HSE gives Cs2K4SbP (space group P4/mmm, No. 123) a theoretical band-gap energy of 1.82 eV.
GGA-PBE gives HfWC2 (space group P6_3/mmc, No. 194) a theoretical band-gap energy of 0.00 eV.
HSE predicts that LiLaP2Se6 (space group R3, No. 146) has a theoretical band-gap energy of 2.78 eV.
r²SCAN gives TiMn6Sn4As2 (space group P6/mmm, No. 191) a theoretical band-gap energy of 0.00 eV.
HSE predicts that Cd3O(OH)4 (space group P-3m1, No. 164) has a theoretical band-gap energy of 2.43 eV.
r2SCANh gives SrAg3O4 (space group Pm-3n, No. 223) a theoretical band-gap energy of 0.00 eV.
GW (G0W0 from HSE06) predicts that cubic magnesium stannide (start: HSE06) has a theoretical band-gap energy of 0.48 eV. Measurements on Mg2Sn (Fm-3m) find a band gap of 0.33 eV (0 K, indirect).
HSE predicts that AuInSe2 (space group Ibam, No. 72) has a theoretical band-gap energy of 2.10 eV.
r2SCAN+rVV10 predicts that LaMnO3 (space group Pnma) has a theoretical band-gap energy of 0.00 eV. Experiment gives it an optical gap of 1.1 eV (orthorhombic perovskite, approximate).
GGA-PBEsol gives Ac6CoPd2 (space group P-62m, No. 189) a theoretical band-gap energy of 0.00 eV.
r²SCAN predicts that Ho3Pd8Sb4 (space group Pm-3m, No. 221) (remark: 4f levels left out) has a theoretical band-gap energy of 0.00 eV.
r²SCAN predicts that Sr2CrRuO6 (space group P-3m1, No. 164) has a theoretical band-gap energy of 0.60 eV.
r²SCAN predicts that SrAl2SiN4 (space group Pc, No. 7) has a theoretical band-gap energy of 2.20 eV.
r²SCAN gives CoRhO2 (space group R-3m, No. 166) a theoretical band-gap energy of 0.00 eV.
HSE06+D3 predicts that BiAsS3 (space group R3c, No. 161) has a theoretical band-gap energy of 1.03 eV.
HSEsol predicts that ZnAlSbTe (space group Pmm2, No. 25) has a theoretical band-gap energy of 1.32 eV.